First-principles data

the aqueous reaction H3PO4 + Al(OH)2(NHAlF2(H2O))(H2O) → P(O)(OH)2(OAlF2(H2O)) + Al(OH)2(NH2)(H2O) (1 molar in pure water, molecules treated as undissociated, explicit solvent omitted) was studied in r2SCAN-D4/SMD//B3LYP-D4 (remark: checked against only a few measurements), where its ΔG_rxn at 25 °C equals -62.2 kJ/mol.

Within LAK on r2SCAN geometries, Zn-doped 3C-SiC (F-43m) with 6.25% of the C sites substituted (3.0×10²¹ cm⁻³) (without spin-orbit coupling, periodic arrangement of neutral dopant atoms, undoped bulk r2SCAN cell dimensions) (remark: not checked against measurements; the valence band edge is ill-defined) is found to have a mean energy of the minority-spin Zn p level in the conduction band (above the valence band edge) of 2.15 eV, a bottom of the minority-spin Zn p level in the conduction band (above the valence band edge) of 1.98 eV, a top of the minority-spin Zn p level in the conduction band (above the valence band edge) of 2.40 eV, a filling of the minority-spin Zn p level in the conduction band of 0.0 % and a share on Zn of the minority-spin Zn p level in the conduction band of 28 %.

Within r2SCAN on r2SCAN+rVV10 geometries, an O atom (in CH3O; bonded to C, and to 3 Ru of the surface) of the adsorbed product of the step MeOH → OMe* + H* (MeOH dissociates at a bond to H) on Ru(0001) with one hcp-bound O atom per four top-layer Ru atoms (2×2 periodicity) (adsorbate coverage of 0.99 per nm²) (remark: the product may have lower forms) is found to have a ground-state Bader charge of O of -1.04 e, a q_Bader(O) with the core hole (hole charge included) of -0.70 e and a screening electrons gained by the adsorbate with the core hole (Bader count, which overstates charge transfer) of 0.56.

Within finite-field PBEsol, those unreacted S-H bonds that were held in place (2 per cell) around the step S-H* + MoO2Cl2 → S-MoO2Cl* + HCl on Ge(100)-(2×1) surface made up of H–Ge–Ge–SH dimers with all SH groups on one side of the row (cell covering 1.3 square nanometres) (remark: not checked against measurements; the product may have lower forms; each bond is taken as a local mode) is found to have a total IR absorption intensity of these bonds' stretches in the step's product state (E-field along the surface normal) of 0.0 km/mol.

C on S's site beside C on S's site across the layer in free-standing monolayer 2H-MoS2 was studied in r2SCAN+rVV10 (remark: not checked against measurements), where its formation energy when neutral (from graphite and α-S) equals 7.24 eV.

An In atom (bonded to 6 O; 3.49 Å from the defect) at interstitial H (charge -1; as H on metal; nearest metals Zn at 2.0 Å, In at 2.0 Å, Zn at 2.0 Å, Zn at 2.3 Å and Zn at 3.1 Å) in amorphous In-Zn-O with In:Zn = 2:1 was studied in r2SCAN (remark: not checked against measurements; a learned potential made the glass; it may ionize in a larger cell; usually not the lowest form at this charge; without the cell's charged background, about 0.2 eV higher per unit of positive charge; with the core hole its sign may differ), where its In 1s XPS binding energy shift (initial-state approximation) referenced to the mean of all In sites in the defect-free film equals -0.38 eV and its initial-state In 1s core-level shift (CLS) from the same atom's binding energy in the pristine structure equals -0.03 eV.

Within HSE06 on r2SCAN geometries, an O atom (bonded to 2 Ga and 1 Zn; 3.76 Å from the defect) at an O vacancy (charge 0; the missing O was bonded to 3 Ga; nearest metals Ga at 1.5 Å, Ga at 1.6 Å, Ga at 2.8 Å, Ga at 3.1 Å and Ga at 3.7 Å) in amorphous Ga-Zn oxide (Ga:Zn = 5:1) (remark: such values missed their lab check; a learned potential made the glass) is found to have a ¹⁷O quadrupolar coupling constant C_Q of 4.88 MHz.

MoS2 (2H polytype, P63/mmc) containing 5.8×10²⁰ Nb atoms per cm³ on 3.12% of its Mo lattice sites (layered crystal in bulk form, neutral dopant superlattice, r2SCAN+rVV10 cell parameters of the undoped host, SOC excluded) was studied in TASK on r2SCAN+rVV10 geometries (remark: the same calculation in HSE06 missed its lab check), where its m_opt,c of the pristine host under rigid-band hole doping to the same carrier concentration equals 1.05 m_0 and its optical effective mass perpendicular to the c axis of the undoped host in the rigid-band approximation at the same hole concentration equals 0.727 m_0.

Within PBEsol on HSE06 geometries, F on O's site next to Ge on Y's site in cubic Y2O3 (Ia-3) (charge -1, spin 1/2, on the Y site with 6 O at a mean 2.28 Å, about C1 symmetry, nucleus: O with 1 Ge at 1.89 Å and 3 Y at 2.25 to 2.40 Å, 1.89 Å from the atom with the most spin) is found to have an a_iso(¹⁷O) of 0.20 MHz, an anisotropic part b of the ¹⁷O hyperfine interaction (A∥ = a_iso + 2b) of -6.30 MHz, a ¹⁷O quadrupolar coupling constant CQ of -2.71 MHz and a site spin magnetisation (Voronoi-cell integration) of 0.050 electrons.

Within optB88-vdW//rev-vdW-DF2, the reaction CH3C(CH2)N* → CH3CN* + CH2* on Si-terminated CoSi2(111) precovered with 5.4 N per nm² (1.12 nm² cell) (remark: not checked against measurements; the surface itself rearranges; the layer rearranges into a lower form than its reference; the layer has a lower arrangement that the search missed; may include a further rebuilding of the surface; the layer is metastable) is found to have a surface reaction energy ΔE, each adsorbate in its own cell of 1.48 eV.

An Al atom (bonded to 4 N at 1.80 to 1.95 Å; 3.7 Å from the defect's centre; 1.4 Å into the Al0.25Ga0.75N from the interface at the N face (000-1) of Al0.25Ga0.75N) at interstitial H (charge -1; 4.6 Å into the Al0.25Ga0.75N from the interface at the N face (000-1) of Al0.25Ga0.75N) in a stack of Si3N4/Al0.25Ga0.75N stack with interfaces on the polar Al0.25Ga0.75N faces was studied in HSE06 ΔSCF (remark: atoms' shifts narrowly missed their lab check; one small model of the interface; the frozen core made Al's shifts 12% off in test molecules), where its Al 2p CLS vs. the same atom with the defect absent equals -0.57 eV.

Within HSE06 + one-dimensional multiphonon theory, C on Si's site next to interstitial H in alpha-quartz SiO2 (P3221) (net spin 0 μB at charge +1 and 1 μB at charge 0, in a metastable form at charge +1) (remark: it has rearranged away from the named sites; one charge is never the lowest (negative U); one vibration describes it poorly; such values missed their lab check badly, and real capture can be far faster) is found to have a σp (direct multiphonon, 300 K, q = 0) of 6.2e-22 cm², a σp (direct multiphonon, 150 K, q = 0) of 5.5e-22 cm², a σp (direct multiphonon, 450 K, q = 0) of 1.3e-21 cm², a hole capture coefficient Cp at 300 K by direct multiphonon capture, initial charge state 0 of 3.5e-15 cm³/s and an Ea of the hole-capture cross-section σp(T) around 300 K (initial charge state q = 0) of 0.03 eV.

N on O's site with added H near the interface of amorphous HfO2 on amorphous InGaZn4O7 (6.7 Å into the amorphous InGaZn4O7 from interface 1) was studied in HISS (remark: one site in one model; includes a wider rearrangement of the stack; an unsure charge correction; its depth differs with its charge; the passivant doesn't stay bonded at the defect; not checked against measurements), where its dissociation energy for release of a free H atom, defect charge q = +5 in both initial and final states equals 3.47 eV, its dissociation energy for release of a free H atom, defect charge q = +4 in both initial and final states equals 2.00 eV, its binding energy of H relative to a free H atom (positive if bound), Fermi level at the VBM of amorphous InGaZn4O7 equals 6.11 eV and its Eb(H) at EF = midgap of a-InGaZn4O7 (vs. free H atom, Eb > 0 means bound) equals 4.41 eV.

Ta at the Rh/β-Si3N4 coincidence phase boundary, (111) plane of Rh against (0001) plane of β-Si3N4 (solute on an Rh site, 0.9 Å from the interface, 1.56 nm²/solute, 25:3 matched surface cells, rotated 30°, Si3N4 strained by 2%/2%) was studied in r2SCAN (remark: not checked against measurements; an idealized interface, with no sites tried inside the Si3N4), where its E_seg relative to a substitutional site in bulk Rh (negative if bound) equals -0.55 eV.

gaseous VO(OEt)3⁻ (doublet, anion of: triethoxooxovanadium) was studied in ωB97X-D3(BJ), where its q_Hirshfeld(V) equals 0.48 e, its Hirshfeld charge on the terminal O atom bonded to the central V equals -0.46 e, its least positive Hirshfeld charge on one ethoxo ligand equals -0.36 e, its most positive Hirshfeld charge on one ethoxo ligand equals -0.32 e, its integrated spin density on the V atom (Hirshfeld partitioning) equals 0.95 and its Hirshfeld atomic spin population of the lone oxygen atom on the central vanadium equals -0.05.

Within PBEsol on rescaled r2SCAN geometries, the bound F–vacancy pair, with the vacancy on the Ta site, in hexagonal TaB2 (P6/mmm) (1 B around F, host B atoms off their lattice positions, vacancy creation counted, references F2 gas and pure Ta) (remark: not checked against measurements; the real crystal is probably full of vacancies, unlike this ideal one) is found to have a solution energy E_sol excluding zero-point energy of 0.33 eV and a solution energy E_sol with r²SCAN ZPE of 0.39 eV.

Within r2SCAN+rVV10, the band of the bend of CH bonded to two C and Ru (mixed with the C-C stretch of CH bonded to two C and Ru; the 2nd highest in wavenumber of 7 such; one mode per cell) at the reacting site after the step RuCp2 → C10H9Ru* + H* (RuCp2 dissociates at a C-H bond of a ring) on Ir(111) covered by a quarter monolayer of fcc-hollow O in a (2×2) structure (cell covering 1.0 square nanometres) (remark: such values missed their lab check in r2SCAN+rVV10; the product may have lower forms) is found to have an ω_harm of 1306 cm^-1.

Within r2SCAN, Ir_Ga in monoclinic Ga2O3 (Ga sublattice position coordinated by 6 O atoms, mean separation 2.00 Å, total spin magnetization 2 μB (charge state +2), 1 μB (charge state +1)) (remark: this method missed its lab check) is found to have an E(2+/+) - E_VBM of 0.50 eV and an E_CBM - E(2+/+) of 2.52 eV.

the aqueous cleavage of the Ga-O bond of Ga(OH)2(H2O)-OZn(OH)(H2O)2 (a cluster model of an oxide of In, Ga, Zn or Sn, such as IGZO or ITO) by OH⁻ (hydrolysis reaction, 3 additional explicit waters, etchant concentration 1 mol/L) was studied in LC-ωPBE-D3(BJ)/SMD//B3LYP-D4 (remark: this method missed its lab check; the change with temperature is unreliable; the metal has fewer neighbors than in many solids, so may react far more easily than its film; the metal may hold too few waters; ωB97M-V's barriers on metals are below measured ones; forms with a further bridge, which can be much lower, were left out), where its log10 k (Eyring, per bond, k in s⁻¹, 80 °C, 1 M etchant) equals 8.6.

Within r2SCAN, a nearest-neighbor C_O–Ga_Zr pair in baddeleyite (ZrO2) (charge +2, at a 3-fold site of O, C1 symmetry, local vibrational mode: the 2nd highest of 2, mainly a stretch of O-C) (remark: its lab check passed, but had no case like this) is found to have a harmonic vibrational frequency shift on substituting ¹³C for the defect's ¹²C of -28.6 cm^-1 and a Δω_harm (¹⁶O → ¹⁸O at an O site 1.34 Å from the defect C) of -20.1 cm^-1.

the reaction Al(CH3CH(CH2)CH3)2(Cp)* → Al(CH3CH(CH2)CH3)(Cp)* + CH3CH(CH2)CH3* on Al/Cu-terminated θ-CuAl2(101) was studied in rev-vdW-DF2 (remark: this method missed its lab check), where its activation barrier relative to the adsorbed reactant equals 0.40 eV and its apparent activation energy relative to the gas-phase reactant equals -1.04 eV.

Within PBE0-D3(BJ) on r2SCAN+rVV10 geometries, the reaction Si-C + H2S → Si-SH + H-C of one molecule with one Si-C bond in amorphous SiC:H dielectric whose H atomic fraction is 42% (represented by Si40C44H60) (at a 1.86 Å scissile bond chosen as representative, where the attacked silicon has 1 H and 3 C ligands and the leaving carbon binds 4 Si, its other bonds at 95°, 104° and 109° to this one) (remark: not checked against measurements; the glass is a bond-switching model) is found to have an energy of the pre-reaction complex relative to the gas-phase molecule and the bare glass of 0.27 eV.

Within DD-r2SCAN, a nearest-neighbor As_Ge–Sb_Ge pair in rutile GeO2 (P4_2/mnm) (most stable geometry for each charge state) (remark: not checked against measurements) is found to have a lowest eigenvalue of the elastic dipole tensor in charge state 0 (positive for lattice expansion) of 24.9 eV, an intermediate eigenvalue of the elastic dipole tensor in charge state 0 (positive for lattice expansion) of 29.5 eV and an elastic dipole tensor, max. principal value (q = 0, > 0 for expansion) of 37.7 eV.

hydroxylated monoclinic HfO2 (001) slab, 7.6 bridging OH per nm², 1.9 OH per nm² replaced by Br (simulation cell with a 1.05 nm² cross-section parallel to the surface) was studied in r2SCAN+rVV10 (remark: from a provisional projection), where its mean Br-Hf ICOHP for added bromine bonded to 1 Hf equals -3.66 eV and its mean Br-Hf bond order (ICOBI) for added Br bonded to 1 Hf equals 0.66.